Computed values

The zirconium–lutetium complex (Zr_Hf–Lu_Hf) in monoclinic hafnium oxide (charge +1, spin 1, about C1 symmetry, nucleus: Lu with 7 O at 2.13 to 2.43 Å, part of the defect, 2.25 Å from the atom with the most spin) was studied in DD-PBE0 on HSE06 geometries (remark: the isotropic part lacks core polarization), where its isotropic hyperfine constant a_iso of lutetium-175 equals -18.4 MHz and its anisotropic ¹⁷⁵Lu hyperfine constant b (A∥ = a + 2b) equals 4.62 MHz.